Calculated properties

Q: What does evGW0@r²SCAN give for Mg-site Zn (ZnMg) in normal spinel magnesium aluminium oxide (1 of 8 replaced)?
A: The calculated largest energy gap near the Fermi level is 8.225 eV and the calculated HOMO-LUMO gap is 8.225 eV.

Q: What does DD-r²SCANH give for Hf3Zr2SSe9 (space group P3m1, #156)?
A: The calculated largest energy gap near the Fermi level is 1.140 eV and the calculated HOMO-LUMO gap is 1.140 eV.

Task: estimate the HSE12s result for O-site N (NO) in a sheet of CdSn2O2Br2 (16.7% N doping).
Answer: calculated largest energy gap near the Fermi level 2.184 eV, calculated HOMO-LUMO gap 0.814 eV, total spin moment ms of the cell 1 μ_B and maximum site-projected spin moment 0.366 μ_B

Task: estimate the HSE06+D3(BJ) result for InAl3Te4 (space group P63mc, #186).
Answer: calculated largest energy gap near the Fermi level 1.135 eV and calculated HOMO-LUMO gap 1.135 eV

Task: estimate the evGW@r²SCAN result for SiO2 (silicon(IV) oxide) (space group Pmma, #51).
Answer: calculated largest energy gap near the Fermi level 9.586 eV and calculated HOMO-LUMO gap 9.586 eV
As measured, SiO2 (quartz, P3121) has a band gap of 9.0 eV (approximate).

Task: estimate the HSE result for a neutral vacant Te site (VTe) (site 3 of 6) in WMo3S2Te6 (space group Cm, #8) (24-atom supercell).
Answer: calculated largest energy gap near the Fermi level 0.293 eV and calculated HOMO-LUMO gap 0.293 eV

Q: What does DSH give for Bi-site Ta (TaBi) in rhombohedral perovskite BiAlO3 (1 of 8 replaced)?
A: The calculated largest energy gap near the Fermi level is 3.248 eV, the total spin moment ms of the cell is 2 μ_B and the maximum site-projected spin moment is 1.404 μ_B.

Q: What does HSE give for a neutral vacant Al site (VAl) (site 2 of 3) in InGa4Al3N8 (space group Cm, #8) (32-atom supercell)?
A: The calculated largest energy gap near the Fermi level is 0.912 eV, the calculated HOMO-LUMO gap is 0.912 eV, the total spin moment ms of the cell is 3 μ_B and the maximum site-projected spin moment is 0.676 μ_B.

Q: What does DFT-LDA give for CaCdC2O6 (space group R-3, #148)?
A: The calculated largest energy gap near the Fermi level is 3.447 eV and the calculated HOMO-LUMO gap is 3.447 eV.

Task: estimate the HSE result for Os-site Sb (SbOs) in OsBr4 (osmium(IV) bromide) (space group Cmmm, #65) (1 of 6 replaced) (remark: doubtful: the moment doesn't fit the electron count, so bands are partly filled on this k-mesh).
Answer: calculated largest energy gap near the Fermi level 0.409 eV, calculated HOMO-LUMO gap 0.000 eV, total spin moment ms of the cell 2 μ_B and maximum site-projected spin moment 1.494 μ_B

Task: estimate the HISS result for neutral antisite Na on the Au sublattice (NaAu) in NaAu3TiTe4 (space group P-43m, #215) (36-atom supercell).
Answer: calculated largest energy gap near the Fermi level 1.712 eV and calculated HOMO-LUMO gap 1.712 eV

Task: estimate the optB88-vdW result for a neutral vacant S site (VS) (site 4 of 5) in Sn4PtS10 (space group P-3m1, #164) (45-atom supercell).
Answer: calculated largest energy gap near the Fermi level 0.821 eV and calculated HOMO-LUMO gap 0.821 eV

Task: estimate the r²SCAN result for a neutral vacant Hg site (VHg) (site 1 of 2) in Cd3Hg2Te5 (space group Cm, #8) (30-atom supercell).
Answer: calculated largest energy gap near the Fermi level 0.718 eV and calculated HOMO-LUMO gap 0.000 eV

Task: estimate the DFT-LDA result for a neutral vacant Au site (VAu) (site 2 of 2) in AuI (aurous iodide) (space group C2/m, #12) (32-atom supercell).
Answer: calculated largest energy gap near the Fermi level 1.004 eV and calculated HOMO-LUMO gap 0.000 eV

Task: estimate the HSE06+D3(BJ) result for Hf5S5Se3Te2 (space group Cm).
Answer: calculated largest energy gap near the Fermi level 0.606 eV and calculated HOMO-LUMO gap 0.606 eV

Q: What does DSH give for Mo-site Ti (TiMo) in 2H-molybdenum(IV) telluride (1 of 8 replaced)?
A: The calculated largest energy gap near the Fermi level is 0.666 eV.
As measured, undoped MoTe2 (2H, P63/mmc) has a band gap of 1.0 eV (indirect, bulk).